Relaxed structures from a DFT study of these cases:
- a layer of atomic F on the Al/Co-terminated CoAl(110) surface; 4.4 F atoms/nm²
- subsurface interstitial F under the Al/Co-terminated CoAl(110) surface
- inward diffusion of F at the Al/Co-terminated CoAl(110) surface
- outward diffusion of F at the Al/Co-terminated CoAl(110) surface
- the transition state for diffusion of F into the Al/Co-terminated CoAl(110) surface

They can include metastable forms, forms that only their symmetry keeps from distorting, and reference structures, such as a clean host or a free molecule. Many lattices were held, and may come from another functional. Learned potentials proposed many of the starting structures, and made any amorphous part.

A slab (36 Al, 36 Co and 3 F atoms), relaxed in rev-vdW-DF2 with the first 24 atoms held:
75
Lattice="8.509 0 0 -2.8363 8.0223 0 0 0 23.5" pbc="T T F"
Al 0 0 5.5
Co 6.145 0.669 5.5
Al 3.782 1.337 5.5
Co 1.418 2.006 5.5
Al -0.945 2.674 5.5
Co 5.2 3.343 5.5
Al 2.836 4.011 5.5
Co 0.473 4.68 5.5
Al -1.891 5.348 5.5
Co 4.255 6.017 5.5
Al 1.891 6.685 5.5
Co -0.473 7.354 5.5
Co 4.255 0 7.506
Al 1.891 0.669 7.506
Co -0.473 1.337 7.506
Al 5.673 2.006 7.506
Co 3.309 2.674 7.506
Al 0.945 3.343 7.506
Co -1.418 4.011 7.506
Al 4.727 4.68 7.506
Co 2.364 5.348 7.506
Al 0 6.017 7.506
Co -2.364 6.685 7.506
Al 3.782 7.354 7.506
Al 0.003 0.001 9.502
Co 6.147 0.669 9.51
Al 3.781 1.338 9.504
Co 1.418 2.008 9.516
Al -0.943 2.674 9.502
Co 5.199 3.342 9.512
Al 2.837 4.011 9.504
Co 0.474 4.677 9.517
Al -1.889 5.349 9.503
Co 4.256 6.017 9.512
Al 1.892 6.684 9.503
Co -0.472 7.354 9.515
Co 4.259 0.001 11.496
Al 1.895 0.678 11.534
Co -0.467 1.34 11.501
Al 5.677 2.004 11.526
Co 3.308 2.678 11.51
Al 0.953 3.345 11.546
Co -1.414 4.01 11.503
Al 4.734 4.682 11.525
Co 2.372 5.346 11.505
Al 0.011 6.01 11.532
Co -2.358 6.688 11.504
Al 3.789 7.358 11.525
Co 6.157 0.669 13.534
Al 3.789 1.343 13.504
Al -0.942 2.68 13.497
Co 5.199 3.341 13.507
Al 2.848 4.016 13.532
Al -1.878 5.353 13.503
Co 4.265 6.023 13.514
Al 1.904 6.686 13.493
Co -0.459 7.354 13.501
Al -2.822 8.021 13.505
Co 1.424 2.017 13.575
Co 0.499 4.682 13.569
Co -0.363 1.384 15.385
Co 3.472 2.716 15.423
Co -1.399 4.011 15.385
Co 2.515 5.438 15.414
Co -2.302 6.704 15.426
Co 1.402 8.005 15.369
Al 5.724 2.01 15.646
Al 4.819 4.72 15.649
Al 1.941 0.676 15.664
Al 0.015 6.015 15.67
Al 3.852 7.387 15.651
Al 0.976 3.364 15.774
F 6.678 0.867 16.936
F 1.14 4.901 16.939
F 2.1 2.401 16.963

A slab (36 Al, 36 Co and 3 F atoms), relaxed in rev-vdW-DF2 with the first 24 atoms held:
75
Lattice="8.509 0 0 -2.8363 8.0223 0 0 0 23.5" pbc="T T F"
Al 0 0 5.5
Co 6.145 0.669 5.5
Al 3.782 1.337 5.5
Co 1.418 2.006 5.5
Al -0.945 2.674 5.5
Co 5.2 3.343 5.5
Al 2.836 4.011 5.5
Co 0.473 4.68 5.5
Al -1.891 5.348 5.5
Co 4.255 6.017 5.5
Al 1.891 6.685 5.5
Co -0.473 7.354 5.5
Co 4.255 0 7.506
Al 1.891 0.669 7.506
Co -0.473 1.337 7.506
Al 5.673 2.006 7.506
Co 3.309 2.674 7.506
Al 0.945 3.343 7.506
Co -1.418 4.011 7.506
Al 4.727 4.68 7.506
Co 2.364 5.348 7.506
Al 0 6.017 7.506
Co -2.364 6.685 7.506
Al 3.782 7.354 7.506
Al 8.506 0 9.502
Co 6.146 0.669 9.518
Al 3.782 1.337 9.504
Co 1.417 2.006 9.513
Al 7.562 2.674 9.503
Co 5.199 3.344 9.515
Al 2.835 4.012 9.503
Co 0.472 4.678 9.511
Al 6.616 5.348 9.501
Co 4.253 6.016 9.514
Al 1.891 6.685 9.504
Co -0.473 7.355 9.512
Co 4.252 0.001 11.507
Al 1.881 0.673 11.528
Co 8.031 1.336 11.51
Al 5.665 2.01 11.534
Co 3.303 2.675 11.503
Al 0.939 3.337 11.534
Co 7.089 4.011 11.501
Al 4.719 4.68 11.537
Co 2.36 5.345 11.504
Al -0.002 6.015 11.521
Co 6.137 6.685 11.498
Al 3.774 7.346 11.536
Co 6.135 0.665 13.524
Al 3.773 1.333 13.501
Al 7.552 2.671 13.513
Co 5.187 3.349 13.547
Al 2.826 4.01 13.512
Co 0.472 4.684 13.513
Al 6.611 5.349 13.489
Al 1.876 6.682 13.518
Co -0.484 7.356 13.496
Al 5.656 8.019 13.506
Co 1.405 1.994 13.561
Co 4.233 6.002 13.563
Co 4.206 0.003 15.414
Co 7.867 1.265 15.44
Co 3.196 2.632 15.376
Co 7.078 4.029 15.383
Co 2.205 5.279 15.422
Co 6.136 6.681 15.378
Al -0.065 6.025 15.649
Al 1.837 0.64 15.68
Al 5.615 2.013 15.652
Al 0.855 3.299 15.675
Al 4.746 4.691 15.737
Al 3.708 7.306 15.656
F 4.531 3.184 16.923
F 3.635 5.712 16.935
F 0.77 1.755 16.951

A slab (36 Al, 36 Co and 3 F atoms), relaxed in rev-vdW-DF2 with the first 24 atoms held:
75
Lattice="8.509 0 0 -2.8363 8.0223 0 0 0 23.5" pbc="T T F"
Al 0 0 5.5
Co 6.145 0.669 5.5
Al 3.782 1.337 5.5
Co 1.418 2.006 5.5
Al -0.945 2.674 5.5
Co 5.2 3.343 5.5
Al 2.836 4.011 5.5
Co 0.473 4.68 5.5
Al -1.891 5.348 5.5
Co 4.255 6.017 5.5
Al 1.891 6.685 5.5
Co -0.473 7.354 5.5
Co 4.255 0 7.506
Al 1.891 0.669 7.506
Co -0.473 1.337 7.506
Al 5.673 2.006 7.506
Co 3.309 2.674 7.506
Al 0.945 3.343 7.506
Co -1.418 4.011 7.506
Al 4.727 4.68 7.506
Co 2.364 5.348 7.506
Al 0 6.017 7.506
Co -2.364 6.685 7.506
Al 3.782 7.354 7.506
Al 0 0.001 9.503
Co 6.146 0.671 9.513
Al 3.783 1.339 9.502
Co 1.418 2.007 9.511
Al -0.945 2.674 9.504
Co 5.2 3.341 9.518
Al 2.838 4.011 9.503
Co 0.473 4.677 9.514
Al -1.89 5.348 9.504
Co 4.255 6.016 9.516
Al 1.894 6.685 9.503
Co -0.471 7.355 9.508
Co 4.261 0.006 11.495
Al 1.894 0.672 11.523
Co -0.471 1.341 11.503
Al 5.679 2.008 11.542
Co 3.313 2.675 11.509
Al 0.955 3.338 11.533
Co -1.415 4.011 11.51
Al 4.736 4.675 11.536
Co 2.37 5.344 11.506
Al 0.006 6.025 11.519
Co -2.358 6.686 11.501
Al 3.788 7.362 11.53
Co 6.16 0.678 13.55
Al 3.785 1.339 13.504
Co 1.421 1.99 13.536
Al -0.939 2.682 13.515
Al 2.85 4.012 13.527
Co 0.48 4.696 13.505
Al -1.879 5.354 13.511
Co 4.272 6.019 13.509
Al 1.913 6.678 13.488
Co -0.463 7.363 13.506
Al -2.829 8.018 13.505
Co 5.207 3.343 13.575
Co -0.328 1.384 15.382
Co 3.408 2.662 15.427
Co -1.264 4.079 15.42
Co 2.422 5.391 15.443
Co -2.331 6.691 15.411
Co 1.469 7.998 15.351
Al 1.026 3.4 15.582
Al 0.064 6.057 15.634
Al 1.926 0.645 15.731
Al 5.72 2.007 15.733
Al 4.76 4.694 15.668
Al 3.831 7.368 15.662
F 6.78 0.954 16.931
F 5.934 3.491 16.933
F 2.491 1.707 17.082

A slab (36 Al, 36 Co and 3 F atoms), relaxed in rev-vdW-DF2 with the first 24 atoms held:
75
Lattice="8.509 0 0 -2.8363 8.0223 0 0 0 23.5" pbc="T T F"
Al 0 0 5.5
Co 6.145 0.669 5.5
Al 3.782 1.337 5.5
Co 1.418 2.006 5.5
Al -0.945 2.674 5.5
Co 5.2 3.343 5.5
Al 2.836 4.011 5.5
Co 0.473 4.68 5.5
Al -1.891 5.348 5.5
Co 4.255 6.017 5.5
Al 1.891 6.685 5.5
Co -0.473 7.354 5.5
Co 4.255 0 7.506
Al 1.891 0.669 7.506
Co -0.473 1.337 7.506
Al 5.673 2.006 7.506
Co 3.309 2.674 7.506
Al 0.945 3.343 7.506
Co -1.418 4.011 7.506
Al 4.727 4.68 7.506
Co 2.364 5.348 7.506
Al 0 6.017 7.506
Co -2.364 6.685 7.506
Al 3.782 7.354 7.506
Al 0.005 -0.001 9.503
Co 6.147 0.669 9.507
Al 3.78 1.337 9.503
Co 1.419 2.008 9.52
Al -0.944 2.675 9.502
Co 5.199 3.344 9.509
Al 2.835 4.01 9.501
Co 0.471 4.677 9.52
Al -1.889 5.351 9.505
Co 4.255 6.015 9.509
Al 1.889 6.684 9.501
Co -0.472 7.354 9.522
Al 1.888 0.68 11.541
Co -0.468 1.338 11.5
Al 5.672 2.007 11.513
Co 3.308 2.68 11.508
Al 0.947 3.343 11.549
Co -1.419 4.011 11.507
Al 4.731 4.686 11.521
Co 2.362 5.342 11.501
Al 0.004 6.005 11.54
Co -2.358 6.687 11.516
Al 3.79 7.35 11.511
Co 1.42 8.021 11.5
Al 0.011 0.004 13.524
Co 6.157 0.658 13.477
Al 3.778 1.333 13.498
Al -0.942 2.673 13.489
Co 5.197 3.345 13.498
Al 2.845 4.022 13.518
Al -1.887 5.349 13.531
Co 4.258 6.027 13.51
Al 1.894 6.68 13.491
Co -0.469 7.351 13.508
Co 1.419 2.031 13.603
Co 0.486 4.661 13.603
Co 7.955 1.343 15.408
Co 3.429 2.713 15.396
Co 7.025 3.938 15.414
Co 2.496 5.43 15.402
Co 1.41 7.992 15.381
Co -2.327 6.709 15.46
Al 1.904 0.66 15.648
Al 5.627 1.944 15.557
Al 4.78 4.712 15.636
Al -0.019 6.017 15.648
Al 3.823 7.384 15.633
Al 1.026 3.377 15.822
F 2.102 2.244 16.936
F -0.343 2.905 16.926
F 1.139 4.953 16.925

A slab (36 Al, 36 Co and 3 F atoms), relaxed in rev-vdW-DF2 with the first 24 atoms held:
75
Lattice="8.509 0 0 -2.8363 8.0223 0 0 0 23.5" pbc="T T F"
Al 0 0 5.5
Co 6.145 0.669 5.5
Al 3.782 1.337 5.5
Co 1.418 2.006 5.5
Al -0.945 2.674 5.5
Co 5.2 3.343 5.5
Al 2.836 4.011 5.5
Co 0.473 4.68 5.5
Al -1.891 5.348 5.5
Co 4.255 6.017 5.5
Al 1.891 6.685 5.5
Co -0.473 7.354 5.5
Co 4.255 0 7.506
Al 1.891 0.669 7.506
Co -0.473 1.337 7.506
Al 5.673 2.006 7.506
Co 3.309 2.674 7.506
Al 0.945 3.343 7.506
Co -1.418 4.011 7.506
Al 4.727 4.68 7.506
Co 2.364 5.348 7.506
Al 0 6.017 7.506
Co -2.364 6.685 7.506
Al 3.782 7.354 7.506
Al 0.004 0.001 9.501
Co 6.146 0.669 9.507
Al 3.78 1.336 9.504
Co 1.419 2.006 9.521
Al -0.942 2.676 9.501
Co 5.2 3.343 9.507
Al 2.835 4.01 9.504
Co 0.473 4.68 9.521
Al -1.887 5.35 9.501
Co 4.255 6.017 9.507
Al 1.889 6.685 9.504
Co -0.472 7.354 9.521
Co 4.257 0 11.503
Co -0.466 1.34 11.498
Al 5.677 2.008 11.516
Co 3.311 2.675 11.503
Co -1.411 4.014 11.499
Al 4.732 4.681 11.517
Co 2.366 5.349 11.503
Co -2.356 6.688 11.499
Al 3.787 7.355 11.516
Al 1.9 0.672 11.552
Al 0.954 3.346 11.552
Al 0.009 6.02 11.552
Al 0.009 0.004 13.493
Co 6.146 0.669 13.492
Al 3.792 1.34 13.515
Al -0.936 2.678 13.493
Co 5.201 3.342 13.494
Al 2.847 4.015 13.515
Al -1.881 5.351 13.494
Co 4.256 6.017 13.495
Al 1.902 6.688 13.515
Co 1.44 2.013 13.581
Co 0.495 4.687 13.582
Co -0.451 7.361 13.581
Co 4.411 0.054 15.396
Co -0.441 1.35 15.39
Co 3.469 2.728 15.397
Co -1.385 4.021 15.39
Co 2.524 5.403 15.397
Co -2.333 6.698 15.39
Al 5.767 2.038 15.631
Al 4.824 4.712 15.63
Al 3.876 7.388 15.629
Al 1.89 0.669 15.748
Al -0.001 6.016 15.749
Al 0.946 3.341 15.754
F 2.113 2.24 16.937
F 1.169 4.906 16.937
F 0.218 7.581 16.938

A slab (36 Al, 36 Co and 3 F atoms), relaxed in rev-vdW-DF2 with the first 24 atoms held:
75
Lattice="8.509 0 0 -2.8363 8.0223 0 0 0 23.5" pbc="T T F"
Al 0 0 5.5
Co 6.145 0.669 5.5
Al 3.782 1.337 5.5
Co 1.418 2.006 5.5
Al -0.945 2.674 5.5
Co 5.2 3.343 5.5
Al 2.836 4.011 5.5
Co 0.473 4.68 5.5
Al -1.891 5.348 5.5
Co 4.255 6.017 5.5
Al 1.891 6.685 5.5
Co -0.473 7.354 5.5
Co 4.255 0 7.506
Al 1.891 0.669 7.506
Co -0.473 1.337 7.506
Al 5.673 2.006 7.506
Co 3.309 2.674 7.506
Al 0.945 3.343 7.506
Co -1.418 4.011 7.506
Al 4.727 4.68 7.506
Co 2.364 5.348 7.506
Al 0 6.017 7.506
Co -2.364 6.685 7.506
Al 3.782 7.354 7.506
Al 0.002 0.002 9.504
Co 6.146 0.667 9.51
Al 3.78 1.336 9.504
Co 1.418 2.005 9.521
Al -0.942 2.674 9.502
Co 5.2 3.342 9.505
Al 2.833 4.01 9.503
Co 0.473 4.68 9.517
Al -1.888 5.35 9.502
Co 4.254 6.019 9.507
Al 1.889 6.684 9.503
Co -0.472 7.354 9.522
Al 1.892 0.671 11.549
Co -0.47 1.338 11.512
Al 5.678 2.002 11.514
Co 3.308 2.674 11.501
Al 0.946 3.347 11.549
Co -1.413 4.011 11.494
Al 4.725 4.684 11.507
Co 2.36 5.348 11.503
Al 0.006 6.01 11.547
Co -2.362 6.691 11.503
Al 3.784 7.355 11.524
Co 1.422 8.019 11.509
Al 0.002 0.004 13.524
Co 6.157 0.675 13.519
Al 3.79 1.337 13.499
Al -0.938 2.677 13.51
Co 5.203 3.345 13.466
Al 2.843 4.014 13.508
Al 6.611 5.355 13.479
Co 4.245 6.01 13.496
Al 1.894 6.684 13.518
Co 1.418 2.016 13.565
Co 0.482 4.678 13.6
Co -0.459 7.346 13.555
Co 4.388 0.048 15.406
Co 3.317 2.666 15.381
Co 7.051 4.04 15.359
Co 2.495 5.397 15.41
Co 6.152 6.656 15.393
Co 7.98 1.355 15.454
Al 1.919 0.641 15.625
Al 5.668 2.054 15.6
Al 4.752 4.667 15.622
Al 3.852 7.37 15.631
Al 1.001 3.374 15.79
Al -0.035 6.01 15.755
F 0.189 7.52 16.928
F 1.069 4.981 16.951
F 0.45 2.272 17.101

A slab (36 Al, 36 Co and 3 F atoms), relaxed in rev-vdW-DF2 with the first 24 atoms held:
75
Lattice="8.509 0 0 -2.8363 8.0223 0 0 0 23.5" pbc="T T F"
Al 0 0 5.5
Co 6.145 0.669 5.5
Al 3.782 1.337 5.5
Co 1.418 2.006 5.5
Al -0.945 2.674 5.5
Co 5.2 3.343 5.5
Al 2.836 4.011 5.5
Co 0.473 4.68 5.5
Al -1.891 5.348 5.5
Co 4.255 6.017 5.5
Al 1.891 6.685 5.5
Co -0.473 7.354 5.5
Co 4.255 0 7.506
Al 1.891 0.669 7.506
Co -0.473 1.337 7.506
Al 5.673 2.006 7.506
Co 3.309 2.674 7.506
Al 0.945 3.343 7.506
Co -1.418 4.011 7.506
Al 4.727 4.68 7.506
Co 2.364 5.348 7.506
Al 0 6.017 7.506
Co -2.364 6.685 7.506
Al 3.782 7.354 7.506
Co 6.147 0.668 9.496
Al 3.777 1.339 9.501
Co 1.419 2.007 9.517
Al -0.94 2.68 9.506
Co 5.203 3.345 9.506
Al 2.836 4.011 9.511
Co 0.474 4.681 9.518
Al -1.888 5.35 9.516
Co 4.255 6.017 9.508
Al 1.89 6.68 9.502
Co -0.474 7.35 9.517
Al -2.829 8.02 9.507
Al 1.896 0.665 11.536
Co -0.454 1.344 11.502
Al 5.688 1.978 11.479
Co 3.319 2.676 11.514
Al 0.957 3.355 11.54
Co -1.419 4.013 11.536
Al 4.731 4.681 11.516
Co 2.37 5.353 11.521
Al 0.013 6.017 11.54
Co 6.138 6.681 11.543
Al 3.776 7.381 11.49
Co 1.405 8.016 11.492
Al 0.027 0.045 13.541
Co 6.137 0.669 13.499
Al 3.766 1.301 13.52
Co 1.448 2.012 13.523
Al -0.884 2.661 13.531
Co 5.282 3.052 13.493
Al 2.828 4.003 13.532
Al -1.733 5.396 13.536
Co 4.122 6.274 13.513
Al 1.841 6.708 13.533
Co 0.516 4.68 13.6
Co -0.461 7.377 13.59
F 5.132 4.811 14.256
Co 4.414 0.064 15.443
Co 3.407 2.686 15.438
Co 2.551 5.442 15.436
Co -0.353 1.401 15.489
Co -1.292 3.942 15.504
Co -2.304 6.798 15.502
Al 1.972 0.718 15.72
Al 5.776 2.007 15.75
Al 1.074 3.377 15.726
Al 3.888 7.456 15.742
Al 0.015 6.02 15.798
Al 4.812 4.681 16.192
F 1.101 4.985 16.993
F 0.233 7.523 16.982

A slab (36 Al, 36 Co and 3 F atoms), relaxed in rev-vdW-DF2 with the first 24 atoms held:
75
Lattice="8.509 0 0 -2.8363 8.0223 0 0 0 23.5" pbc="T T F"
Al 0 0 5.5
Co 6.145 0.669 5.5
Al 3.782 1.337 5.5
Co 1.418 2.006 5.5
Al -0.945 2.674 5.5
Co 5.2 3.343 5.5
Al 2.836 4.011 5.5
Co 0.473 4.68 5.5
Al -1.891 5.348 5.5
Co 4.255 6.017 5.5
Al 1.891 6.685 5.5
Co -0.473 7.354 5.5
Co 4.255 0 7.506
Al 1.891 0.669 7.506
Co -0.473 1.337 7.506
Al 5.673 2.006 7.506
Co 3.309 2.674 7.506
Al 0.945 3.343 7.506
Co -1.418 4.011 7.506
Al 4.727 4.68 7.506
Co 2.364 5.348 7.506
Al 0 6.017 7.506
Co -2.364 6.685 7.506
Al 3.782 7.354 7.506
Al 0.003 0.003 9.506
Co 6.147 0.667 9.51
Al 3.784 1.337 9.504
Co 1.419 2.007 9.511
Al -0.941 2.674 9.506
Co 5.205 3.344 9.51
Al 2.84 4.014 9.506
Co 0.473 4.688 9.518
Al -1.888 5.349 9.497
Co 4.257 6.02 9.512
Al 1.892 6.686 9.504
Co -0.472 7.345 9.516
Al 1.91 0.643 11.512
Co -0.459 1.342 11.518
Al 5.683 2.004 11.52
Co 3.33 2.681 11.494
Al 0.946 3.376 11.514
Co -1.416 4.029 11.499
Al 4.729 4.682 11.526
Co 2.368 5.363 11.51
Co -2.354 6.67 11.501
Al 3.789 7.362 11.525
Co 1.42 8.012 11.499
Al 0.01 6.02 11.578
Co 1.595 2.068 13.35
Co 6.126 0.659 13.506
Al 3.825 1.334 13.525
Al 7.516 2.751 13.501
Co 5.208 3.346 13.52
Al 2.867 4.045 13.529
Al -1.873 5.354 13.529
Co 4.252 6.02 13.528
Al 1.892 6.687 13.534
Al 5.687 7.928 13.5
Co 0.502 4.67 13.624
Co -0.455 7.383 13.622
F 0.114 1.541 14.517
Co 4.429 0.059 15.44
Co 3.268 2.657 15.417
Co 2.512 5.418 15.436
Co -1.406 4.044 15.483
Co -2.323 6.649 15.478
Al 5.702 2.07 15.672
Al 4.764 4.661 15.657
Al 3.896 7.394 15.683
Al 0.004 6.024 15.798
Al 1.95 0.625 15.961
Al 0.983 3.433 15.953
Co 7.975 1.395 16.371
F 1.177 5.045 17.046
F 0.299 7.531 17.039

A slab (36 Al, 36 Co and 3 F atoms), relaxed in rev-vdW-DF2 with the first 24 atoms held:
75
Lattice="8.509 0 0 -2.8363 8.0223 0 0 0 23.5" pbc="T T F"
Al 0 0 5.5
Co 6.145 0.669 5.5
Al 3.782 1.337 5.5
Co 1.418 2.006 5.5
Al -0.945 2.674 5.5
Co 5.2 3.343 5.5
Al 2.836 4.011 5.5
Co 0.473 4.68 5.5
Al -1.891 5.348 5.5
Co 4.255 6.017 5.5
Al 1.891 6.685 5.5
Co -0.473 7.354 5.5
Co 4.255 0 7.506
Al 1.891 0.669 7.506
Co -0.473 1.337 7.506
Al 5.673 2.006 7.506
Co 3.309 2.674 7.506
Al 0.945 3.343 7.506
Co -1.418 4.011 7.506
Al 4.727 4.68 7.506
Co 2.364 5.348 7.506
Al 0 6.017 7.506
Co -2.364 6.685 7.506
Al 3.782 7.354 7.506
Co 6.146 0.665 9.495
Al 3.776 1.341 9.505
Co 1.419 2.007 9.517
Al -0.941 2.679 9.501
Co 5.202 3.345 9.505
Al 2.835 4.011 9.515
Co 0.474 4.682 9.519
Al -1.888 5.35 9.512
Co 4.253 6.017 9.508
Al 1.888 6.679 9.506
Co -0.473 7.351 9.518
Al -2.83 8.02 9.503
Al 1.897 0.666 11.538
Co -0.452 1.341 11.494
Al 5.689 1.974 11.473
Co 3.324 2.683 11.535
Al 0.948 3.353 11.535
Co -1.417 4.01 11.519
Al 4.73 4.683 11.513
Co 2.371 5.353 11.537
Al -0.003 6.015 11.549
Co 6.136 6.685 11.526
Al 3.776 7.377 11.494
Co 1.404 8.016 11.495
Al 0.023 0.047 13.535
Co 6.159 0.676 13.497
Al 3.769 1.303 13.529
Co 1.442 1.994 13.535
Al -0.865 2.658 13.522
Co 5.361 3.053 13.488
Al 2.709 3.986 13.546
Al -1.86 5.365 13.52
Co 4.158 6.299 13.535
Al 1.839 6.718 13.532
Co 0.465 4.705 13.6
Co -0.479 7.36 13.583
F 4.407 4.52 14.231
Co 7.051 3.984 15.421
Co 6.097 6.665 15.427
Co 4.357 0.054 15.457
Co -0.416 1.391 15.482
Co 3.285 2.573 15.498
Co 2.403 5.513 15.493
Al 1.857 0.645 15.728
Al 5.726 2 15.75
Al 0.969 3.373 15.736
Al 3.845 7.453 15.75
Al -0.083 6.003 15.793
Al 4.777 4.69 16.171
F 0.926 4.941 17.029
F 0.109 7.52 16.978

A slab (36 Al, 36 Co and 3 F atoms), relaxed in rev-vdW-DF2 with the first 24 atoms held:
75
Lattice="8.509 0 0 -2.8363 8.0223 0 0 0 23.5" pbc="T T F"
Al 0 0 5.5
Co 6.145 0.669 5.5
Al 3.782 1.337 5.5
Co 1.418 2.006 5.5
Al -0.945 2.674 5.5
Co 5.2 3.343 5.5
Al 2.836 4.011 5.5
Co 0.473 4.68 5.5
Al -1.891 5.348 5.5
Co 4.255 6.017 5.5
Al 1.891 6.685 5.5
Co -0.473 7.354 5.5
Co 4.255 0 7.506
Al 1.891 0.669 7.506
Co -0.473 1.337 7.506
Al 5.673 2.006 7.506
Co 3.309 2.674 7.506
Al 0.945 3.343 7.506
Co -1.418 4.011 7.506
Al 4.727 4.68 7.506
Co 2.364 5.348 7.506
Al 0 6.017 7.506
Co -2.364 6.685 7.506
Al 3.782 7.354 7.506
Al 0.002 0.001 9.503
Co 6.146 0.669 9.511
Al 3.781 1.337 9.503
Co 1.418 2.007 9.514
Al -0.945 2.675 9.5
Co 5.199 3.342 9.51
Al 2.836 4.012 9.503
Co 0.473 4.679 9.517
Al -1.89 5.348 9.503
Co 4.255 6.018 9.514
Al 1.89 6.686 9.503
Co -0.473 7.353 9.518
Al 1.894 0.674 11.537
Co -0.47 1.34 11.496
Al 5.67 2.004 11.526
Co 3.306 2.674 11.499
Al 0.948 3.346 11.542
Co -1.417 4.009 11.501
Al 4.732 4.674 11.525
Co 2.365 5.353 11.504
Al 0.005 6.012 11.542
Co -2.36 6.685 11.507
Al 3.78 7.361 11.53
Co 1.419 8.021 11.503
Co 6.136 0.676 13.532
Al 3.785 1.334 13.511
Al -0.947 2.678 13.494
Co 5.187 3.329 13.518
Al 2.832 4.025 13.502
Al -1.887 5.347 13.509
Co 4.256 6.016 13.505
Al 1.893 6.691 13.526
Co -0.453 7.355 13.526
Al -2.824 8.019 13.493
Co 1.43 2.02 13.555
Co 0.483 4.676 13.571
Co 8.026 1.327 15.363
Co 3.41 2.749 15.356
Co 7.077 3.994 15.401
Co 2.499 5.394 15.411
Co -2.321 6.702 15.437
Co 1.328 8.018 15.43
Al 4.803 4.711 15.641
Al 3.847 7.358 15.595
Al 1.856 0.691 15.676
Al -0.008 6 15.683
Al 5.737 2.002 15.759
Al 0.896 3.323 15.763
F 2.057 2.295 16.921
F 1.147 4.824 16.934
F 5.099 0.921 17.073

A slab (36 Al, 36 Co and 3 F atoms), relaxed in rev-vdW-DF2 with the first 24 atoms held:
75
Lattice="8.509 0 0 -2.8363 8.0223 0 0 0 23.5" pbc="T T F"
Al 0 0 5.5
Co 6.145 0.669 5.5
Al 3.782 1.337 5.5
Co 1.418 2.006 5.5
Al -0.945 2.674 5.5
Co 5.2 3.343 5.5
Al 2.836 4.011 5.5
Co 0.473 4.68 5.5
Al -1.891 5.348 5.5
Co 4.255 6.017 5.5
Al 1.891 6.685 5.5
Co -0.473 7.354 5.5
Co 4.255 0 7.506
Al 1.891 0.669 7.506
Co -0.473 1.337 7.506
Al 5.673 2.006 7.506
Co 3.309 2.674 7.506
Al 0.945 3.343 7.506
Co -1.418 4.011 7.506
Al 4.727 4.68 7.506
Co 2.364 5.348 7.506
Al 0 6.017 7.506
Co -2.364 6.685 7.506
Al 3.782 7.354 7.506
Al 0 -0.001 9.505
Co 6.146 0.666 9.507
Al 3.786 1.335 9.509
Co 1.421 2.006 9.518
Al -0.944 2.674 9.503
Co 5.199 3.343 9.501
Al 2.839 4.015 9.51
Co 0.48 4.67 9.509
Al 6.615 5.347 9.509
Co 4.252 6.017 9.505
Al 1.898 6.687 9.513
Co -0.476 7.365 9.51
Al 0.011 6.021 11.439
Co 4.25 0.003 11.544
Al 1.895 0.689 11.54
Co 8.03 1.331 11.502
Al 5.685 2.003 11.516
Co 3.336 2.682 11.501
Al 0.964 3.329 11.54
Co -1.403 3.999 11.51
Al 4.745 4.689 11.516
Co 2.366 5.343 11.544
Co -2.368 6.702 11.52
Al 3.776 7.353 11.527
F -0.139 5.954 13.416
Al 8.466 0.025 13.542
Co 6.15 0.677 13.534
Al 7.558 2.626 13.532
Co 5.25 3.342 13.505
Co 4.259 6.026 13.528
Al 3.856 1.413 13.553
Co 1.458 2.015 13.574
Al 2.959 3.996 13.55
Al 6.539 5.329 13.557
Al 1.958 6.709 13.581
Co 0.692 4.285 13.75
Co -0.557 7.775 13.732
Co -1.344 4.011 15.45
Co 4.374 0.052 15.469
Co -0.426 1.361 15.506
Co 3.376 2.698 15.494
Co 2.498 5.377 15.467
Co -2.307 6.723 15.458
Al 5.745 2.048 15.681
Al 4.823 4.692 15.675
Al 3.869 7.385 15.68
Al 1.914 0.74 15.895
Al 1.016 3.305 15.922
Al -0.009 6.006 16.126
F 1.163 4.948 17.172
F 0.258 7.552 17.163

A slab (36 Al, 36 Co and 3 F atoms), relaxed in rev-vdW-DF2 with the first 24 atoms held:
75
Lattice="8.509 0 0 -2.8363 8.0223 0 0 0 23.5" pbc="T T F"
Al 0 0 5.5
Co 6.145 0.669 5.5
Al 3.782 1.337 5.5
Co 1.418 2.006 5.5
Al -0.945 2.674 5.5
Co 5.2 3.343 5.5
Al 2.836 4.011 5.5
Co 0.473 4.68 5.5
Al -1.891 5.348 5.5
Co 4.255 6.017 5.5
Al 1.891 6.685 5.5
Co -0.473 7.354 5.5
Co 4.255 0 7.506
Al 1.891 0.669 7.506
Co -0.473 1.337 7.506
Al 5.673 2.006 7.506
Co 3.309 2.674 7.506
Al 0.945 3.343 7.506
Co -1.418 4.011 7.506
Al 4.727 4.68 7.506
Co 2.364 5.348 7.506
Al 0 6.017 7.506
Co -2.364 6.685 7.506
Al 3.782 7.354 7.506
Al 0.002 0.003 9.514
Co 6.143 0.668 9.516
Al 3.777 1.339 9.517
Co 1.416 2.005 9.511
Al 7.556 2.668 9.505
Co 5.185 3.334 9.498
Al 2.842 4.01 9.506
Co 0.472 4.683 9.519
Al 6.615 5.347 9.5
Co 4.271 6.025 9.497
Al 1.896 6.689 9.502
Co -0.471 7.351 9.514
Al 1.892 0.666 11.516
Co -0.468 1.352 11.539
Al 5.657 2.001 11.532
Co 3.286 2.685 11.547
Al 0.937 3.363 11.51
Co 7.051 3.997 11.473
Al 4.721 4.678 11.524
Co 2.401 5.368 11.472
Al 0.01 5.992 11.546
Co -2.352 6.678 11.515
Al 3.798 7.355 11.532
Co 1.419 8.011 11.517
Co 6.143 0.654 13.526
Al 7.534 2.673 13.545
Co 5.192 3.35 13.53
Al -1.836 5.332 13.501
Co 4.261 6.008 13.535
Al 1.864 6.633 13.502
Co -0.475 7.369 13.526
Al 3.811 1.338 13.563
Co 1.475 1.822 13.564
F 0.824 3.771 13.561
Al 2.822 4.046 13.585
Al 5.657 7.989 13.566
Co 0.038 5.983 15.397
Co 1.479 7.927 15.435
Co -0.386 1.43 15.47
Co 3.187 2.667 15.492
Co 6.998 4.036 15.48
Co 2.369 5.481 15.516
Co 6.186 6.556 15.465
Al 5.643 1.988 15.648
Al 1.936 0.518 15.709
Al 4.671 4.642 15.676
Al 3.879 7.405 15.66
Al 0.876 3.563 16.178
Al -0.974 5.234 17.463
F 0.379 4.071 17.959
F -1.554 5.84 18.904
